SrLa<sub>2</sub>Cu<sub>2</sub>O<sub>7</sub> (I4/mmm) was studied in r²SCAN, where its first-step weight loss due to O<sub>2</sub> release equals 1.6 %.
Ag2CdSiO4 (Pc) was studied in NEVPT2, where its Co²⁺ ⁴T_1(F) absorption band energy equals 0.86 eV and its Co²⁺ ⁴T_1(P) band position equals 2.47 eV.
The (100) surface of SrErPt4 (F-43m) was studied in r²SCAN, where its work function Φ equals 3.25 eV.
Within a search for hops corrected in HSE06 (with a learned potential, which alone relaxed some or all structures), A-site-ordered perovskite strontium copper titanate (ion: O, by: vacancy, directions: 3) (remark: here with no correction for the supercell's size) is found to have an E<sub>m</sub>(V_O) for 3D percolation (HSE06) of 0.63 eV.
the RaPo(100) surface (Fm-3m) was studied in r2SCAN+rVV10, where its semi-local DFT electron affinity (EA) equals 2.42 eV and its E<sub>vac</sub> − E<sub>VBM</sub> (semilocal DFT) equals 4.41 eV.
Within r²SCAN, the Zn<sub>3</sub>Ti<sub>2</sub>GeN<sub>6</sub>(010) surface (Cm) is found to have a specific surface energy of 1.79 J m-2.
Arsenic at the selenium position in SrGa<sub>2</sub>Se<sub>4</sub> (strontium selenogallate) (Fddd) was studied in r2SCAN, against HSE06's band edges, where its donor ionization energy ΔE<sub>D</sub> from the conduction band edge equals 2.23 eV, its energy of the defect's acceptor level (E<sub>VBM</sub> = 0) equals 1.20 eV, its depth of the deepest CTL from the closest band edge equals 1.20 eV, its acceptor PL peak energy equals 1.34 eV and its classical barrier for nonradiative carrier capture equals 0.83 eV.
CdPtO<sub>2</sub>(OH)<sub>2</sub> (C2/m) (temperature: 300) was studied in Boltzmann equation in PET-MAD, on a structure that the potential relaxed and DFT didn't, where its off-diagonal share of the lattice thermal conductivity at 300 K in an MLIP-based BTE calculation equals 0.72 %, its τ<sub>4ph</sub>⁻¹/τ<sub>tot</sub>⁻¹ for heat-carrying phonons at T = 300 K (machine-learned potential, Boltzmann equation) equals 10.6 %, its MLIP-BTE mean free path Λ<sub>50</sub> at 50% thermal conductivity accumulation at 300 K equals 77.7 nm, its lattice thermal conductivity κ<sub>a</sub> at 300 K (Boltzmann transport, ML potential) equals 8.15 W/m-K, its BTE-calculated LTC along the b axis at 300 K using a machine-learning force field (MLFF) equals 27.81 W/m-K and its lattice thermal conductivity κ<sub>L</sub> in the c direction at 300 K from the phonon BTE with a machine learning interatomic potential equals 19.74 W/m-K.
Ba<sub>2</sub>PdGeSi<sub>2</sub> (Fmmm) was studied in r2SCAN+rVV10, where its shear modulus G equals 34 GPa and its elastic modulus (E) equals 87 GPa.
Within PBEsol, Rb<sub>3</sub>Zr<sub>2</sub>I<sub>7</sub> (C2/c) is found to have a calculated energy gap of 0.55 eV.
SnSe (tin selenide) (R3m) was studied in r2SCAN+rVV10, where its formation energy per atom equals -0.44 eV/atom. As measured, SnSe (Pnma) has a formation enthalpy of -88.7 kJ/mol (298.15 K).
Within RPBE, the (001) surface of YPt5Si (P4/mmm) (remark: on (001), nearest to Pt and Si) is found to have a RPBE activation energy for CO<sub>2</sub> dissociation from the gas phase of 0.86 eV, a RPBE transition-state energy for CO<sub>2</sub> dissociation of 0.86 eV and a final-state energy E<sub>FS</sub> for CO<sub>2</sub> dissociation (adjacent fragments, RPBE) of 0.42 eV.
the TiTa<sub>3</sub>Pt<sub>8</sub>(010) surface (Amm2) was studied in r²SCAN, where its specific surface energy equals 2.40 J m-2.
Within r²SCAN, the CuNbO<sub>3</sub>(110) surface (C2/m) (remark: on (110), next to Cu and O) is found to have an activation barrier E<sub>a</sub> for dissociative adsorption of H<sub>2</sub>(g) calculated with the r2SCAN functional of 0.82 eV, a r²SCAN barrier height ΔE‡ for dissociating adsorbed H<sub>2</sub> of 0.89 eV, a transition-state energy E<sub>TS</sub> for dissociative adsorption of H<sub>2</sub> (r²SCAN) of 0.82 eV and a r2SCAN dissociative adsorption energy of H<sub>2</sub> (adjacent fragments) of 0.67 eV.
Within r2SCAN+rVV10, Cs<sub>5</sub>Na<sub>6</sub>Sc<sub>36</sub>In<sub>27</sub>Te<sub>74</sub> (R3) is found to have a D<sub>calc</sub> of 5.46 g/cm³, a signed distance to the hull of all other phases (positive above) of 57 meV atom⁻¹, a cohesive energy (E<sub>coh</sub>) of 3.92 eV/atom and a density of states at the Fermi level of 0.04 per eV per atom.
Within r2SCAN (on a learned potential's structures, which DFT didn't relax again where its forces were small, with any size correction from that potential's own relaxations), BeScAlO<sub>4</sub> (Pnma) (ion: Cu, by: interstitial, directions: 1) is found to have a lowest energy barrier for long-range migration of interstitial Cu of 1.06 eV.